Simulation summary

Nb2TiSi2(100) (#127) (10.0 Å thick layer) was studied in r2SCAN, where its mean distance to the nearest neighbour equals 2.520 Å, its distance between the film's outermost nuclei equals 8.591 Å and its shortest distance between two atoms equals 2.412 Å.
Al5Ni4Nb(101) (#123) (8.4 Å thick layer) was studied in r2SCAN, where its mean distance to the nearest neighbour equals 2.449 Å, its distance between the film's outermost nuclei equals 7.629 Å and its shortest distance between two atoms equals 2.349 Å.